DFT results

1. Ru (P6₃/mmc), (0001) cleavage with P replacing Ru atoms at the fracture plane, Γ_P = 3.95 nm⁻² (1 per 4 primitive 2D cells), cell charge q = 0, cleaved between atomic planes spaced by 2.13 Å: r²SCAN+rVV10 on r²SCAN geometries (remark: the same calculation in r2SCAN missed its lab check) relaxed ΔW_sep per P atom (bulk-to-surface E_seg, negative if embrittling) -1.80 eV, relative change in relaxed work of separation with respect to the pure crystal -17.4 %
2. Co (P6₃/mmc), (0001) cleavage with P replacing Co atoms at the fracture plane, Γ_P = 4.78 nm⁻² (1 per 4 primitive 2D cells), cell charge q = 0, cleaved between atomic planes spaced by 1.98 Å: r²SCAN on rescaled PBEsol geometries (remark: the same calculation in PBEsol missed its lab check) relaxed ΔW_sep per P atom (bulk-to-surface E_seg, negative if embrittling) -1.09 eV, relative change in relaxed work of separation with respect to the pure crystal -18.9 %